formula & symmetry & system & method & (V − V$_{0}$)/V$_{0}$ [%] \\
\hline
Ge3Si3C4 & R3m & at 2 GPa & r2SCAN+rVV10 & -2.740 \\
Sn3Ge2Si3 & P3m1 & at 1 GPa & r²SCAN & -1.565 \\
Sc2GeO4 & R-3m & at 4.5 GPa & r²SCAN & -6.957 \\
GeI$_{3}$ & No. 148 & at 4 GPa & HSE06+D3 & -26.82 \\
Al$_{2}$NP & No. 160 & at 6 GPa & r²SCAN & -4.406 \\
Hf2GaC & R3m & at 8 GPa & r²SCAN & -4.835 \\
GaBN$_{2}$ & No. 187 & at 4 GPa & HSE06+D3 & -12.58 \\
Ca6Mg2CN & P4/mmm & at 1 GPa & r²SCAN & -2.280 \\
NiCo2Ge2 & P4/mbm & at 5 GPa & r²SCAN & -2.386 \\
ZrSiS$_{4}$ & No. 141 & at 4 GPa & HSE & -4.144 \\
Fe$_{6}$CoPt$_{2}$Ni & No. 99 & at 5 GPa & r²SCAN & -2.312 \\
antimony trioxide (Sb$_{2}$O$_{3}$) & No. 186 & at 4 GPa & HSE & -3.430 \\
Ni$_{5}$Cu$_{3}$In$_{4}$ & No. 156 & at 12 GPa & r²SCAN & -6.787 \\
Y$_{2}$IrPd$_{3}$ & No. 166 & at 4 GPa & r²SCAN & -2.489 \\
Sr3Pb3N2Bi2 & P-3m1 & at 2 GPa & r²SCAN & -5.014 \\
Sr$_{3}$In$_{2}$O$_{4}$Te$_{2}$ & No. 166 & at 6 GPa & rVV10 & -8.566 \\